Computed values

CH2CHCCH surface species on a Ni2Al3(10-11) slab with aluminum termination | RPBE//rev-vdW-DF2 (remark: the same calculation in rev-vdW-DF2 missed its lab check) | adsorption energy (negative values indicate binding): -2.66 eV | energy of formation from CH4(g) and H2(g): 4.46 eV
H-transfer step HCOOH(ad) + hfac(ad) → HCOO(ad) + hfacH(ad) on the (100) facet of Ir, Hhfac: hexafluoroacetylacetone (enol), hfac: hexafluoroacetylacetonate | optB88-vdW//rev-vdW-DF2 (remark: not checked against measurements) | ΔrE for separately adsorbed species: -0.67 eV
initially bare monoclinic HfO2(-111), after adsorbing 6.9 HBr per nm², reaction HBr(g) → HBr(surface, split or whole), 1.31 nm² cell | rev-vdW-DF2//r2SCAN+rVV10 (remark: not checked against measurements; a rebuilt layer, which a real surface needn't reach) | average reaction energy from 5.3 per nm² to this coverage: -0.37 eV
α-quartz GeO2 in P3121, N on O's site, net spin 2 μB at charge +1 and 1 μB at charge 0 | r2SCAN (remark: the same atoms are lower as another defect; from an extrapolated curve; such barriers missed their lab check, and real ones can be far lower) | classical electron capture barrier at charge +1 from the configuration coordinate diagram: 0.60 eV | non-radiative electron-capture barrier by Marcus theory, starting from charge state +1: 1.05 eV | classical activation energy for hole capture at charge 0, from the CC diagram: 0.07 eV | hole capture barrier from Marcus theory (initial charge state 0): 0.10 eV
CW2 in P-31m, #162, antimony diffusion by exchange with a vacancy, substitutional on the W site, paired with a W vacancy, chemical potentials limited by the elemental phases or spontaneous vacancy formation, competing compounds neglected | PBEsol on r2SCAN geometries (remark: the same calculation in r2SCAN missed its lab check; diffusion in real samples may be far faster) | W-rich activation energy for diffusion via equilibrium vacancies: 3.89 eV | C-rich activation energy for diffusion via equilibrium vacancies: 3.79 eV
Σ5 (210)[001] symmetric tilt GB in CsCl-type RuAl with Cl on Al sites, with 2.51 solute atoms per square nanometre | LAK + Landauer transport (remark: the same calculation in r2SCAN missed its lab check on pure metals' clean boundaries; may not be converged) | solute contribution to the specific grain boundary resistance: 0.090 fΩ m² | RA product: 2.04 fΩ m² | R̄: 73.1 % | Landauer conductance per unit cross-sectional area: 0.3578 ×10¹⁵ S/m²
glassy Ga2O3, O atom (bonded to 3 Ga; 3.96 Å from the defect) at an O vacancy (charge +2; the missing O was bonded to 3 Ga; nearest metals Ga at 2.0 Å, Ga at 2.2 Å, Ga at 2.6 Å, Ga at 3.1 Å and Ga at 3.4 Å) | r2SCAN (remark: not checked against measurements; a learned potential made the glass; without the cell's charged background, about 0.2 eV higher per unit of positive charge; with the core hole its sign may differ) | initial-state oxygen 1s core-electron binding energy minus its mean value in the film without defects: 0.34 eV | initial-state oxygen 1s core-electron binding energy minus that of the same atom without the defect: -0.04 eV
zinc blende AlN with Sr on 12.5% of the cation sites and Zr on 12.5% of the cation sites, stress-free, one quasi-random Al36Sr6Zr6N48 cell | r2SCAN+rVV10 (remark: not checked against measurements) | E − Ewz: 75.8 meV per formula unit
amorphous In-Zn mixed oxide with a molar In-to-Zn ratio of 2:1, Zn atom (neighbours O at 1.91, 1.92, 1.93 and 2.16 Å; nearest metal Zn at 2.71 Å; 2.91 Å from the defect) at an O vacancy (charge +2; the missing O was bonded to 3 In and 1 Zn; nearest metals In at 2.3 Å, In at 2.5 Å, In at 2.6 Å, In at 2.8 Å and Zn at 2.9 Å) | LAK on r2SCAN geometries (remark: such values missed their lab check; a learned potential made the glass; includes a lasting rearrangement of the glass) | ⁶⁷Zn NMR quadrupolar coupling parameter C_Q: 26.8 MHz | EFG asymmetry parameter η: 0.44
the reaction HCOOH* → CHOH* + O* on Mo(110) precovered with 1.7 (CH3)3CN per nm², 1.75 nm² cell | rev-vdW-DF2 (remark: this method missed its lab check on clean surfaces' barriers; any barrier to entering the layer is left out) | transition-state energy relative to the gas-phase reactant: -1.33 eV
beryllium-doped wurtzite ZnO (8.33% of cation sites), (0001) layer biaxially strained by +3%, one quasi-random Zn44Be4O48 structure, one polar domain | r2SCAN+rVV10 (remark: not checked against measurements) | stiffness coefficient C11: 207 GPa | stiffness coefficient C12: 115 GPa | stiffness coefficient C13: 108 GPa | stiffness coefficient C33: 174 GPa | stiffness coefficient C44: 48 GPa
(101) surface of α-cristobalite SiO2 with a single-silanol density of 4.9 nm⁻², As atom (in a molecule with no bond to the surface; bonded to 3 C) of intact adsorbed AsEt3, surface concentration Γ = 0.61 nm⁻² | HSE06 ΔSCF on r2SCAN+rVV10 geometries (remark: not checked against measurements) | core-level As 3d5/2 binding-energy shift (relative to As bonded to 3 C in gaseous AsEt3): 0.04 eV
GaN(0001) with a mixed termination of 75% Ga–OH and 25% Ga–H2O, after Br replaces 5.7 × 10¹⁴ OH per cm², removal of one surface atom as GaBr3(g), surface area of 1.05 nm² per cell | r2SCAN+rVV10 (remark: not checked against measurements; a rebuilt layer, which a real surface needn't reach; an upper bound; the polar slab has an unscreened field; the starting surface has a lower form) | E_removal (easiest site found, any ligands from the surface): 5.97 eV
clean Pt(111) surface, O atom (in C12H9Co2O6; bonded to C; O-C 1.14 Å; one of 2 alike) of reacted dicobalt hexacarbonyl tert-butylacetylene (split into C12H9Co2O6 (on Pt) and H (on Pt)), surface concentration Γ = 0.94 nm⁻² | r2SCAN ΔSCF on r2SCAN+rVV10 geometries (remark: its lab check passed, but had no case like this; other products may be lower; a charge-transfer final state, so the main line may lie higher) | BE(O 1s) relative to the Fermi edge with single-line experimental calibration: 532.51 eV
reaction Sc(Me-amd)Cp2* → ScCp2* + Me-amd* on Al/Sc-terminated Al3Sc(111) precovered with 2.0 Me-amd per nm², 2.03 nm² cell, Me-amd: N,N'-dimethylacetamidinate | RPBE//rev-vdW-DF2 | transition-state energy relative to the gas-phase reactant: 4.72 eV
the reaction Zn(C2H5)(acac)* → Zn(acac)* + C2H5* on Co(0001), acac: acetylacetonate | rev-vdW-DF2 (remark: this method missed its lab check) | transition-state energy relative to the gas-phase reactant: -1.41 eV
decomposition of adsorbed CH3OH to adsorbed CH3 and adsorbed OH on Ru(0001) with 11.8 preadsorbed O atoms per nm², in-plane cell area 1.02 nm² | optB88-vdW//rev-vdW-DF2 (remark: not checked against measurements) | ΔrE for separately adsorbed species: 0.47 eV
hexagonal La2O3 in P-3m1, #164, oxygen-site nitrogen adjacent to lanthanum-site germanium, charge +2, on the O site with 4 La at 2.37 to 2.45 Å, atom: O with 1 N at 1.52 Å and 5 La at 2.65 to 2.90 Å, 1.5 Å from the defect | PBEsol ΔSCF on r2SCAN geometries (remark: such values missed their lab check) | ΔEB(O 1s) relative to the same site in the perfect lattice: 2.45 eV | O 1s XPS chemical shift vs. the mean of all oxygen sites in the defect-free crystal: 2.18 eV
(100) silicon with a 2×1 dimer reconstruction and every dimer atom singly H-terminated, etch step (*Si)2(*SiH)Si(NH2) + HCl(g) → (*Si)2SiCl(NH2) + *SiH2 (HCl breaking the Si-Si dimer bond), simulation cell of 1.18 nm² | transition-state theory on RPBE//r2SCAN+rVV10 (remark: r2SCAN+rVV10 missed its lab check on barriers; a higher saddle may lie on the way) | log10 of the reaction rate per free site in s⁻¹ from the gas phase at 1 Torr and 25 °C: -18.0 | log10 of the reaction rate per free site in s⁻¹ from the gas phase at 1 Torr and 250 °C: -9.2 | log10 of the reaction rate per free site in s⁻¹ from the gas phase at 1 Torr and 600 °C: -4.4
C in Fd-3m, #227, substitutional nitrogen adjacent to substitutional beryllium, lowest-energy configuration for each charge state | r2SCAN | defect relaxation volume for q = 0: 3.3 Å3 | lower bound over defect orientations of the formation energy change per unit tensile biaxial strain in the (001) plane, defect charge 0: -211 meV/% | (dE_f/dε_∥)_max over orientations, (001) biaxial strain, tension positive, q = 0: -142 meV/% | strain sensitivity of the defect formation energy under [110] uniaxial tensile stress, signed minimum over orientations (q = 0): -118 meV/% | strain derivative of the defect formation energy for uniaxial stress along [110] (tensile strain positive), charge state 0, maximum over defect orientations: -48 meV/%
reaction Rh(CH2CHCHCH2)(Cp)* → Rh(Cp)* + CH2CHCHCH2* on Rh(111) precovered with 1.9 (Cp) per nm², in-plane cell area 1.57 nm² | optB88-vdW//rev-vdW-DF2 (remark: the same calculation in rev-vdW-DF2 missed its lab check on clean surfaces' barriers; an adsorbate's ring lies on the surface, and has nearly left its metal; an adsorbed state may be short-lived; the barrier may be too high, as the path starts above the reactants' lowest state; DFT didn't follow the whole path) | activation energy from the adsorbed reactant: 1.31 eV
a-InGaZnO (In:Ga:Zn = 3:2:1), O atom (bonded to 2 In and 2 Ga; 3.27 Å from the defect) at interstitial H (charge -1; as a hydroxyl; nearest metals Ga at 2.3 Å, Zn at 2.6 Å, In at 2.7 Å, Ga at 2.7 Å and Ga at 3.0 Å) | r2SCAN (remark: not checked against measurements; a learned potential made the glass; it may ionize in a larger cell; metals trap two of the electrons, and in HSE06 such forms are almost never as stable as charge +1; without the cell's charged background, about 0.2 eV higher per unit of positive charge; with the core hole its sign may differ) | initial-state oxygen 1s core-electron binding energy minus its mean value in the film without defects: 0.32 eV | initial-state oxygen 1s core-electron binding energy minus that of the same atom without the defect: -0.05 eV
the reaction Si2H6* → 2 SiH3* on Si-terminated C54-TiSi2(111) precovered with 5.9 I per nm², 1.36 nm² cell | r2SCAN+rVV10//rev-vdW-DF2 (remark: not checked against measurements; the surface itself rearranges; the layer has a lower arrangement that the search missed) | ΔrE for separately adsorbed species: -0.48 eV
O interstitial in an amorphous In-Ga mixed oxide (In:Ga = 2:1 by moles of metal), at a site where it rests at charge 0 as a peroxide ion, with O bonded to Ga at 2.14 Å, In at 2.24 Å, In at 2.44 Å, and O bonded to Ga at 2.05 Å, In at 2.23 Å, In at 2.40 Å, In at 2.63 Å | HSE06 (relaxed in HSE06) (remark: a learned potential made the glass; not checked against measurements, and a related check on crystals missed; one site in one model; a lower form of another sort isn't counted) | (0/−1) charge transition level below the CBM: 1.13 eV | (−1/−2) charge transition level below the CBM: 1.58 eV | (0/−1) charge transition level above the VBM: 1.46 eV | (−1/−2) charge transition level above the VBM: 1.01 eV
amorphous Ga-Zn mixed oxide with a molar Ga-to-Zn ratio of 1:1, O atom (of a hydroxyl; neighbours Zn at 1.89 Å (which has 4 O), Zn at 1.98 Å (4 O); H at 0.970 Å; 0.97 Å from the defect) at interstitial H (charge -1; as a hydroxyl; nearest metals Zn at 2.4 Å, Zn at 2.4 Å, Zn at 2.6 Å, Zn at 2.7 Å and Zn at 3.2 Å) | LAK on r2SCAN geometries (remark: such values missed their lab check; a learned potential made the glass; metals trap two of the electrons; includes a lasting rearrangement of the glass; the sign means little, as η is near 1) | nuclear quadrupole coupling constant C_Q of ¹⁷O: -6.48 MHz | EFG asymmetry parameter η: 0.89
O vacancy holding one H in amorphous In-Sn oxide (In:Sn = 5:1) | HSE06 (remark: a learned potential made the glass; not checked against measurements; in r2SCAN it would probably ionise first at most sites) | standard deviation of the minimum single-jump activation energy across sites (H hopping among metals, charge +1): 0.56 eV
Zn on Al's site near the interface of amorphous Al2O3 on amorphous InGaZnO4, 5.0 Å into the amorphous Al2O3 from interface 1, at a site bonded to 5 O | HSE06 (remark: one site in one model; the glass itself may hold the carrier; this method missed its lab check) | (+1/0) charge transition level above the a-InGaZnO4 VBM: 0.50 eV | thermodynamic transition level (+1/0), energy below the conduction band minimum of amorphous InGaZnO4: 2.13 eV | (+1/0) charge transition level above the a-Al2O3 VBM: 0.28 eV | thermodynamic transition level (+1/0), energy below the conduction band minimum of amorphous Al2O3: 5.15 eV
AlN, vacancy on the aluminum sublattice adjacent to aluminum-site boron, charge -1, spin 1, about C1 symmetry, nucleus: Al with 4 N at 1.87 to 1.93 Å, 4.72 Å from the atom with the most spin | DD-PBE0 on HSE06 geometries (remark: the isotropic part lacks core polarization) | ²⁷Al isotropic hyperfine coupling constant: -13.5 MHz | b(²⁷Al) = (A∥ − A_iso)/2: 0.49 MHz
interstitial H near the interface of amorphous SiO2 on β-Ga2O3(010), 5.3 Å into the β-Ga2O3 from interface 2, bonded to 1 O at charge +1, bonded to 1 O at charge -1 | TASK (remark: one site in one model; shallow levels aren't counted; the H stays a proton, with its electrons on the stack's own atoms) | stable charge state at EF = VBM of β-Ga2O3: 1 e | stable charge with the Fermi level at the CBM of β-Ga2O3: -1 e
fluorinated m-HfO2(-111), F areal density 18.3 × 10¹⁴ cm⁻², reaction Hf* + 4 F* + 4 Sn(acac)2(g) → Hf vacancy + Hf(acac)4(g) + 4 SnF(acac)(g) at a top Hf atom (originally bonded to 6 F; already out on the surface, 6.3 Å from its lattice site), surface: rebuilt, cell area: 1.31 nm² | HSE06-D3(BJ)//r2SCAN+rVV10 (remark: r2SCAN+rVV10 missed its lab check on which materials etch; the surface has many rebuilt forms, and lower ones may exist; the surface is metastable, as it has a lower form) | overall reaction energy per removed atom: 1.60 eV
Al(CH3CH(CH2)CH3)3 adsorbed on Al-terminated NiAl(100) | r2SCAN+rVV10//rev-vdW-DF2 (remark: the same calculation in rev-vdW-DF2 missed its lab check; some starts fell apart, so it may be short-lived) | adsorption energy (negative values indicate binding): -1.91 eV | formation energy (reference species: Al(s), CH4(g), H2(g)): 6.86 eV
Re on Ti's site in amorphous TiB2, mean over sites | r2SCAN (remark: not checked against measurements; a learned potential made the glass; sites were chosen for an easy hop of the host's atom) | energy barrier for hopping into an adjacent Ti vacancy: 2.34 eV